Simulation summary

According to HSE06, a Si dangling bond (backed by three Si, a centre of the Pb family) near the interface of SiO2 on Si0.75Ge0.25(110) strained to the silicon lattice (0.9 Å into the Si0.75Ge0.25 from interface 1, total charge 0, reaction: Si• + HCl → Si-Cl + H) (remark: one path at one site in one model; the released atom ends up bonded, not free; not checked against measurements) has a ΔE_IS vs. DB⁰ + HCl(g) of 1.11 eV, a ΔE_TS vs. DB⁰ + HCl(g) of 1.38 eV and a ΔE of reaction, isolated reactants to isolated products of 0.83 eV.